compound & space group & case & theory & remark & conduction-band effective mass [m_0] \\
\hline
C5 Fe1 O5 & C2/c, No. 15 & at 1.5 GPa & r2SCAN+D3(BJ) & - & 3.56 \\
C$_{18}$H$_{10}$Cl$_{2}$O$_{2}$S$_{2}$ & P$\bar{1}$, No. 2 & at 1 GPa & r2SCAN+D4 & doubtful & 5.10 \\
Al2 Ga2 Lu3 N7 & R3m, No. 160 & - & PBEsol & - & 0.27 \\
Cl1 H3 Sn1 & Cmc2$_{1}$, No. 36 & at 1 GPa & rev-vdW-DF2 & - & 0.43 \\
C$_{10}$H$_{8}$I$_{2}$N$_{2}$Ni & C2/c, No. 15 & on the lattice of C10H8I2N2Pt & TASK & doubtful & 3.99 \\
ordered Sn$_{0.5}$Ge$_{0.5}$S$_{0.5}$Se$_{0.5}$ & Pm, No. 6 & +0.75% shear strain between [100] and [001] & r2SCAN+rVV10 & - & 0.31 \\
ordered Mg$_{0.5}$Hg$_{0.25}$Zn$_{0.25}$Te & R3m, No. 160 & - & vdW-DF-cx & - & 0.10 \\
ordered Ga$_{0.25}$Al$_{0.75}$P$_{0.75}$As$_{0.25}$ & Pm, No. 6 & - & rSCAN & - & 0.35 \\